DFT results

We ran PBE on Li2NiCo3O8 (R3m) (at 4.5 GPa) and found that its volumetric change is -3.045 %.

We ran PBE+D3(BJ) on MoReSe₄ (P-6m2, hexagonal) (at a pressure of 1.5 GPa) and found that its volumetric change is -2.587 %.

When boron subphosphide (R-3m, rhombohedral) (at a pressure of 1.5 GPa) is calculated with PBE, the volumetric change is -0.745 %.

We ran r2SCAN on lutetium niobate (P-4m2, tetragonal) (at a pressure of 12 GPa) and found that its volumetric change is -5.438 %.

When ordered YIn₀.₅Ga₀.₅S₃ (P-6m2, hexagonal) (at a pressure of 1.5 GPa) is calculated with r2SCAN, the volumetric change is -1.843 %.

We ran rev-vdW-DF2 on MoSnS₂Te₂ (P-6m2, hexagonal) (at a pressure of 4.5 GPa) and found that its volumetric change is -7.988 %.

When LaCu₂ (P6/mmm, hexagonal) (at a pressure of 4.5 GPa) is calculated with PBEsol, the volumetric change is -5.776 %.

When ordered Ge₀.₅Si₂.₅N₄ (R-3m, rhombohedral) (at a pressure of 1.5 GPa) is calculated with PBE, the volumetric change is -0.529 %.

When Nb₂Se₅ (I4/mmm, tetragonal) (at a pressure of 1 GPa) is calculated with PBE, the volumetric change is -2.431 %.

When SnCdO₂ (P4mm, tetragonal) (at a pressure of 2 GPa) is calculated with rev-vdW-DF2, the volumetric change is -4.619 %.

We ran PBE+D3(BJ) on YPbPI₂ (P-6m2, hexagonal) (at a pressure of 2 GPa) and found that its volumetric change is -9.033 %.

We ran PBE+D3(BJ) on MgSnO₂ (P4mm, tetragonal) (at a pressure of 4 GPa) and found that its volumetric change is -12.32 %.